First-principles data

We ran Boltzmann equation in r²SCAN on Na2PdO3 in C2/m and found that its average lattice thermal conductivity at room temperature from the Boltzmann transport equation with r2SCAN is 11.33 W/m-K.

We ran Boltzmann equation in r²SCAN+rVV10 on YInTe3 in R3m (temperature: 300) and found that its average lattice thermal conductivity at room temperature from the Boltzmann transport equation with r2SCAN is 3.62 W/m-K, its smallest eigenvalue of the κL tensor at room temperature (r2SCAN-BTE) is 0.98 W/m-K and its ratio of coherence conductivity κc to total lattice thermal conductivity κL at room temperature (BTE with the r2SCAN functional) is 1 %.

When TmPtOS2Cl in P-3m1 (temperature: 300) is calculated with Boltzmann equation in r²SCAN+rVV10, the average lattice thermal conductivity at room temperature from the Boltzmann transport equation with r2SCAN is 42.09 W/m-K, the smallest eigenvalue of the κL tensor at room temperature (r2SCAN-BTE) is 0.53 W/m-K, the lattice thermal conductivity anisotropy κ_max/κ_min at room temperature (dispersion-corrected r2SCAN) is 118.1, the mean relative phonon linewidth at room temperature (dispersion-corrected r2SCAN) is 0.5 % and the ratio of coherence conductivity κc to total lattice thermal conductivity κL at room temperature (BTE with the r2SCAN functional) is 0.0 %.

We ran Boltzmann equation in r²SCAN on RaGeTeO6 in P312 (temperature: 300) and found that its average lattice thermal conductivity at room temperature from the Boltzmann transport equation with r2SCAN is 7.67 W/m-K.

We ran Boltzmann equation in r²SCAN on Pb2TeO5 in C2/c (temperature: 300) and found that its average lattice thermal conductivity at room temperature from the Boltzmann transport equation with r2SCAN is 1.48 W/m-K.

We ran Boltzmann equation in r²SCAN+rVV10 on LaThN2Br in P2/m and found that its average lattice thermal conductivity at room temperature from the Boltzmann transport equation with r2SCAN is 6.91 W/m-K.

When RbSc5Te8 in C2/m is calculated with Boltzmann equation in r²SCAN+rVV10, the average lattice thermal conductivity at room temperature from the Boltzmann transport equation with r2SCAN is 1.06 W/m-K.

We ran Boltzmann equation in r²SCAN on Na3InO2F2 in R-3m (temperature: 300) and found that its average lattice thermal conductivity at room temperature from the Boltzmann transport equation with r2SCAN is 8.36 W/m-K.

When marcasite-type osmium diphosphide in Pnnm (temperature: 300, grain: 50) is calculated with Boltzmann equation in r²SCAN, the average lattice thermal conductivity at room temperature from the Boltzmann transport equation with r2SCAN is 39.10 W/m-K and the r2SCAN lattice thermal conductivity at room temperature for a grain size of 50 nm is 12.6 W/m-K.

We ran Boltzmann equation in r²SCAN on Li2PtO3 in C2/m (temperature: 300, grain: 20) and found that its average lattice thermal conductivity at room temperature from the Boltzmann transport equation with r2SCAN is 4.06 W/m-K, its smallest eigenvalue of the κL tensor at room temperature (r2SCAN-BTE) is 2.92 W/m-K, its lattice thermal conductivity anisotropy ratio κ_max/κ_min at room temperature (BTE, r2SCAN) is 1.59, its r2SCAN BTE mode-averaged phonon linewidth normalized by frequency at room temperature is 5.1 % and its r2SCAN lattice thermal conductivity at room temperature for a grain size of 20 nm is 2.3 W/m-K.

When Cs5LaTe8 in I-4 (temperature: 300) is calculated with Boltzmann equation in r²SCAN+rVV10, the average lattice thermal conductivity at room temperature from the Boltzmann transport equation with r2SCAN is 0.23 W/m-K.

We ran Boltzmann equation in r²SCAN+rVV10 on BaB2Se4 in Cccm and found that its average lattice thermal conductivity at room temperature from the Boltzmann transport equation with r2SCAN is 3.92 W/m-K.

When Ba3MoO3N2 in I4cm (temperature: 300) is calculated with Boltzmann equation in r²SCAN+rVV10, the average lattice thermal conductivity at room temperature from the Boltzmann transport equation with r2SCAN is 1.46 W/m-K.

When Zn3PI3 in P31 (temperature: 300) is calculated with Boltzmann equation in r²SCAN+rVV10, the average lattice thermal conductivity at room temperature from the Boltzmann transport equation with r2SCAN is 1.29 W/m-K, the smallest eigenvalue of the κL tensor at room temperature (r2SCAN-BTE) is 1.20 W/m-K, the lattice thermal conductivity anisotropy ratio κ_max/κ_min at room temperature (BTE, r2SCAN) is 1.11, the mean relative phonon linewidth at room temperature (dispersion-corrected r2SCAN) is 2.3 % and the coherence fraction κC/(κP + κC) at room temperature in vdW-corrected r2SCAN is 10 %.

We ran Boltzmann equation in r²SCAN on Ba3SrB8S16 in P422 (temperature: 300) and found that its average lattice thermal conductivity at room temperature from the Boltzmann transport equation with r2SCAN is 7.19 W/m-K, its κ_lat along the lowest-conductivity axis (T = 300 K, r²SCAN) is 2.28 W/m-K, its ratio of the largest to the smallest principal lattice thermal conductivity at room temperature calculated with r2SCAN is 7.5 and its mean phonon Γ/ω (r2SCAN, 300 K) is 1.5 %.

We ran Boltzmann equation in r²SCAN+rVV10 on TiP2S6 in Fdd2 (temperature: 300) and found that its average lattice thermal conductivity at room temperature from the Boltzmann transport equation with r2SCAN is 2.71 W/m-K.

When PtZrSe4 in P-3m1 (temperature: 300) is calculated with Boltzmann equation in r²SCAN+rVV10, the average lattice thermal conductivity at room temperature from the Boltzmann transport equation with r2SCAN is 22.50 W/m-K, the smallest eigenvalue of the κL tensor at room temperature (r2SCAN-BTE) is 1.02 W/m-K and the ratio of coherence conductivity κc to total lattice thermal conductivity κL at room temperature (BTE with the r2SCAN functional) is 1 %.